Simulation summary

| compound | symmetry | theory | computed exciton binding energy Eb accounted for in the optical band gap [eV] |
|---|---|---|---|
| InAsO4 (indium arsenate) | No. 13 | the Wannier-Mott model (on r2SCAN's masses and permittivity) | 0.16 |